formula, space group, case, theory, result
MnSb (manganese antimonide), P6₃/mmc, "(10-10) slab, 6.9 Å thin film", DFT-PBEsol, density of states within about 0.2 eV of the Fermi level 0.584 states/eV per atom; spin polarisation near the Fermi level 11.52 %; largest spin moment on one atom 3.266 μB
HfPtSi₂ (hafnium platinum silicide), Pmn2₁, "(100) slab, 8.2 Å thin film", DFT-PBEsol, density of states within about 0.2 eV of the Fermi level 0.389 states/eV per atom
AgSb2AlSe5, P3m1, "sheet, 2 layers", optB88-vdW, density of states within about 0.2 eV of the Fermi level 0.204 states/eV per atom
Ag, -, "(111)-oriented film, approximately 9 Å thick, with Cu on the outermost Ag sites", WC, density of states within about 0.2 eV of the Fermi level 0.303 states/eV per atom
HfCoNiSi₂ (hafnium cobalt nickel silicide), I-4m2, -, DFT-PBE, density of states within about 0.2 eV of the Fermi level 0.670 states/eV per atom; spin polarisation near the Fermi level 6.68 %; largest spin moment on one atom 0.318 μB
rock-salt TiN, -, -, DFT (LDA), density of states within about 0.2 eV of the Fermi level 0.422 states/eV per atom; mean Fermi velocity 7.060 10⁵ m/s
BeOs₂Si (beryllium osmium silicide), -, "(110)-oriented film, ~8 Å thick, indexed on the ordered crystal's axes", DFT-PBEsol, density of states within about 0.2 eV of the Fermi level 0.733 states/eV per atom
2H-VS₂, -, "2D form, layer count 2", LDA (VWN), density of states within about 0.2 eV of the Fermi level 0.928 states/eV per atom; spin polarisation near the Fermi level -6.63 %; largest spin moment on one atom 0.186 μB